DFT results

Formula	Case	Functional	Remark	Result
clean W(110)	reaction Mo(MeCp)(CO)2(NO) → Mo(MeCp)(CO)(NO)* + CO* (Mo(MeCp)(CO)2(NO) = dicarbonyl(methylcyclopentadienyl)(nitrosyl)molybdenum) at a full inhibitor layer of butanethiol (bound by BuSH → C4H9* + S* + ½ H2; 2.7 per nm²), 1.48 nm² cell	r²SCAN+rVV10	the inhibitors move aside, over an unknown barrier	Bader charge of the reacting W atom at the transition state 0.33 e; Bader charge of the reacting Mo atom at the transition state 1.25 e; Bader charge of the reacting C atom at the transition state 0.20 e
bare WC(0001), ending in W	reaction aniline → NHPh* + H* (by N-H scission), 0.88 nm² cell	r²SCAN+rVV10	-	Bader charge of the reacting W atom at the transition state 1.00 e; Bader charge of the reacting N atom at the transition state -1.20 e; Bader charge of the reacting H atom at the transition state 0.00 e